{"formula": "Ca3AsPO8", "sg": "R3m", "xc": "PBEsol+D3(BJ)", "remark": "doubtful: the cell and its end members may not have kept one structure", "ΔH_mix relative to Ca3P2O8 (R-3m) and Ca3As2O8 (R-3m) [meV atom⁻¹]": 11.88}